DFT results

| Crystal | Symmetry | Method | net spin moment [Bohr magnetons per atom] |
|---|---|---|---|
| tetragonal Rb2TeI6 | P4/mnc | r2SCAN+rVV10 | 0.00 |
| tetragonal Na2SnF6 (sodium hexafluorostannate) | I4/m | r2SCAN+rVV10 | 0.00 |
| tetragonal Nb2Zn5Ga | I4/mmm | r²SCAN | 0.00 |
| tetragonal LaAlN2 | P4/nmm | r²SCAN | 0.00 |
| ZnGa2P4 | P21/c | r²SCAN | 0.00 |
| trigonal Al5Si5C4N6 | P3m1 | r²SCAN | 0.00 |
| monoclinic Hg(SCN)2 (mercury(II) thiocyanate) | C2/m | r²SCAN | 0.00 |
| tetragonal TiPt8 | I4/mmm | r²SCAN | 0.00 |
| triclinic LiVMo3O12 | P1 | r2SCAN+rVV10 | 0.00 |
| cubic Cs3VSe4 | I-43m | r2SCAN+rVV10 | 0.00 |
| hexagonal LiBaP | P-6m2 | r²SCAN | 0.00 |
| rhombohedral NaTlS2O6 | R3m | r²SCAN | 0.00 |
| BaBC7 | P-6m2 | r²SCAN | 0.00 |
| tetragonal CsLuGaF7 | P4mm | r²SCAN | 0.00 |
| MgNi2Be2 | I4/mmm | r²SCAN | 0.00 |
| cubic Cs2Se (cesium selenide) | Fm-3m | r2SCAN+rVV10 | 0.00 |